The (10-10) facet of rhombohedral Rh2BaSb (R-3m, rhombohedral) (6.5 Å film) was studied in PBEsol, where its surface energy equals 1.3 J/m².
The (001) facet of orthorhombic CoHfSi (Pnma, orthorhombic) (7.0 Å film) was studied in HSE06 (remark: doubtful: it includes the strain energy of another functional's geometry), where its surface energy equals 2.9 J/m².
The (10-10) surface of Zr3RhGa5 (P-62m) (11.4 Å film) was studied in HSE06 (remark: doubtful: it includes the strain energy of another functional's geometry), where its surface energy equals 1.6 J/m².
The (10-10) surface of Sc2ZrO (P63/mmc) (8.2 Å film) was studied in r2SCAN+D3(BJ), where its surface energy equals 2.0 J/m².